Simulation summary

crystal  space group  functional  mean electron mass [electron masses]
AgInGeO4  I-4  r2SCAN meta-GGA  0.31
KVO2(SeO4)·3H2O  P21  r2SCAN meta-GGA  3.70
As4Ba4Sn  P42/nmc  r2SCAN+rVV10  0.73
GeLi2Se4Th  P2/m  r2SCAN meta-GGA  0.83
BaO4SnSr  Cmcm  r2SCAN meta-GGA  0.39
C3H10CaCl2N2O4  P-1  r2SCAN+rVV10  8.20
C8H9NO4S  P-1  r2SCAN+rVV10  5.60
Fr2Se2TeV  C2/m  r2SCAN+rVV10  5.60
BiCsO8S2  R-3  r2SCAN meta-GGA  1.20
K3SbSe3  P213  r2SCAN+rVV10  4.00
scheelite lanthanum orthoniobate  -  r2SCAN meta-GGA  3.60
KNa2YBr6  R3  r2SCAN+rVV10  10.00
C12H17OP  P21  r2SCAN+rVV10  7.30
C10H10Li2O8S2  P21/c  r2SCAN+rVV10  5.40
Pu2S6TiTl2  C2/m  r2SCAN+rVV10  1.60
F8Mg2SnZn  Cmmm  r2SCAN meta-GGA  0.75